DFT results

* Ba₃CaBi₂O₉(011̄2) surface [P3̄m1], outermost layer a half layer of O, subsurface BaBi, from the bulk band edges: HSE06 hybrid DFT ionization potential 6.3 eV
* YP₅ (yttrium pentaphosphide) [P2₁/m], (102̄) surface plane, outermost layer a half layer of P, subsurface YP₂, from the bulk band edges: HSE06 hybrid DFT ionization potential 6.0 eV
* TlTaS₃(100) surface [Pnma], outermost layer Tl (out of TlS), subsurface S, a half layer of S, Ta, TlS, S (out of TlS) and Ta, from the bulk band edges: HSE06 hybrid DFT ionization potential 4.7 eV
* InNbO4 [P2/c], (11-1) surface, ending in O over O and O, from the bulk band edges: r2SCAN meta-GGA ionization potential 7.7 eV
* Cu2In2SeS3 [C2], (110) surface, ending in S over In, from the bulk band edges: r2SCAN meta-GGA ionization potential 5.3 eV
* Cd₄TeSe₂S(110) surface [I4̄2m], outermost layer Cd, subsurface 2 Se, from the bulk band edges: r2SCAN+rVV10 ionization potential 5.9 eV
* La₃RhO₆(213̄4) surface [R3̄], outermost layer La₃RhO₆, subsurface La₃RhO₆, from the bulk band edges: HSE06 hybrid DFT ionization potential 4.2 eV
* RuIn3 [P42/mnm], (111) surface, ending in half a plane of In over In, from the bulk band edges: r2SCAN meta-GGA ionization potential 4.3 eV
* InAl₄S₇(100) surface [Pmn2₁], outermost layer InS, subsurface AlS₂, from the bulk band edges: r2SCAN meta-GGA ionization potential 6.3 eV
* Ca₂WO₅(001) surface [C2], outermost layer O, subsurface Ca, from the bulk band edges: r2SCAN meta-GGA ionization potential 5.5 eV
* LaY₂TaO₇(001) surface [Cmcm], outermost layer 2 O, subsurface LaTa, from the bulk band edges: r2SCAN meta-GGA ionization potential 5.8 eV
* Ga₂AlAsSe₃(010) surface [Cm], outermost layer Ga₂AlAsSe₃, subsurface Ga₂AlAsSe₃, from the bulk band edges: HSE06 hybrid DFT ionization potential 5.6 eV